| Compound | Space group | Functional | Remark | Elastic stiffness coefficient c11 [GPa] | Elastic stiffness coefficient c12 [GPa] | Elastic stiffness coefficient c44 [GPa] |
|---|---|---|---|---|---|---|
| IrSi | Pm-3m | r2SCAN | doubtful: the cell is unstable against strain in DFT | 77.40 | 365.6 | 90.44 |